surface reaction SiH4(ads) + Cl(ads) → SiH3(ads) + HCl(ads) on Si-terminated PtSi(011) (lattice parameters b < a < c)
functional: rev-vdW-DF2
remark: a lower path, on which other bonds change too, may exist
transition-state Si–H bond length for the bond being broken: 1.99 Å
H-Cl separation at the saddle point for the nascent bond: 1.60 Å
imaginary frequency of the transition state (magnitude, rigid slab): 958 cm^-1
net Bader charge of the adsorbate at the transition state: -0.25 e
ZPE correction to Ea,fwd: -0.11 eV